We ran LAK on r2SCAN geometries on an O atom (bonded to 2 In, 1 Ga and 1 Zn; 2.71 Å from the defect) at an O vacancy holding one H (charge +1; as H on metal; the missing O was bonded to 2 Ga and 1 Zn; nearest metals Ga at 1.8 Å, Zn at 2.1 Å, Ga at 2.3 Å, Zn at 2.9 Å and In at 3.2 Å) in amorphous oxide with a metal composition of In:Ga:Zn = 2:1:2 (remark: such values missed their lab check; a learned potential made the glass) and found that its ¹⁷O quadrupolar coupling constant C_Q is -2.39 MHz.

We ran DFT-r2SCAN on an O atom (bonded to 2 In and 1 Zn; 3.16 Å from the defect) at interstitial H (charge -1; as a hydroxyl; nearest metals Ga at 2.5 Å, Zn at 2.5 Å, In at 2.6 Å, In at 2.6 Å and Zn at 3.3 Å) in amorphous InGaZnO4 (cooled at 3 K/ps) (remark: such values missed their lab check; a learned potential made the glass; it may ionize in a larger cell; metals trap two of the electrons, and in HSE06 such forms are almost never as stable as charge +1) and found that its ¹⁷O quadrupolar coupling constant C_Q is 4.10 MHz and its electric-field-gradient (EFG) asymmetry η is 0.69.